Computed values

Crystal; Symmetry; System; Functional; Remark; Average outward displacement of the defect's nearest neighbors [Å]; Maximum change in position of a host atom [Å]
Si1 Ti3; Pm-3n; neutral Si vacancy, 32-site supercell; r2SCAN; -; 0.047; 0.061
Ga2 Ir2 La1; P4/nmm; neutral Ir-on-La antisite defect, 30-site supercell; r2SCAN; -; -0.054; 0.142
Al1 Ga1 S1 Se2; Cc; neutral Al-on-Ga antisite defect, 30-site supercell; HSE06; -; -0.022; 0.034
ordered CdS0.75Te0.25; P-4m2; neutral S vacancy (site 1 of 2), 32-site supercell; r2SCAN; -; -0.236; 0.707
Nb3 Rh1; Fm-3m; neutral Nb-on-Rh antisite defect, 32-site supercell; r2SCAN; -; 0.023; 0.023
As5 Ga6 P1; P-4m2; neutral Ga vacancy (site 3 of 3), 24-site supercell; r2SCAN; -; -0.069; 0.121
V3FeGaSe8; R3m; neutral Se vacancy (next to 1 Ga and 3 V), 26-atom cell; r2SCAN; doubtful; -0.130; 0.511
InGa4Al2P7; R3m; neutral P vacancy (site 1 of 7), 42-atom cell; r2SCAN; -; -0.217; 0.752
Mo2 Nb1 Ti1; Fm-3m; neutral Ti-on-Nb antisite defect, 32-site supercell; r2SCAN; -; 0.003; 0.022
ordered CoTeCl0.5Br0.5; Pmm2; neutral Te vacancy (site 2 of 2), 24-site supercell; r2SCAN+rVV10; -; 0.211; 0.345
Al4 Co2 Cu1 Ni1; P4/mmm; neutral Co vacancy, 32-site supercell; r2SCAN; -; -0.033; 0.043
C15 ZrFe2; -; neutral Fe-on-Zr antisite defect, 24-site supercell; PBEsol; -; -0.040; 0.132
ordered Cs0.5K1.5CuP; Pm; neutral K vacancy (next to 2 Cs, 4 Cu, 5 K and 4 P), 32-site supercell; r2SCAN; -; -0.231; 2.775
Ni2AuCu; I-4m2; neutral Au vacancy, 32-atom cell; r2SCAN; -; -0.094; 0.107
La2 Ni1 S1; Cmcm; neutral La vacancy (7-fold site), 32-site supercell; r2SCAN; -; 0.075; 0.188
Ba2 Cl2 O2 Zn1; C2/m; neutral Ba vacancy, 28-site supercell; r2SCAN; -; 0.253; 0.290